Calculated properties

1. ZrCdMg2 (P4/mmm, tetragonal): vdW-DF density of states N(E) averaged over approximately EF ± 0.2 eV 0.906 states/eV per atom, mean Fermi speed 3.406 10⁵ m/s
2. Ti5Ni4Pt (P4/mmm, tetragonal): PET-OMat-S (machine-learned potential) (remark: without LO-TO splitting) ω_max(Γ) 255 cm-1
3. RuRhNiCo (Cmm2, orthorhombic): r²SCAN-L magnetization M 0.9 μB/atom
4. FeGa2S4 (P-3m1), spins ferromagnetic: r²SCAN+rVV10 E_form -0.8 eV/atom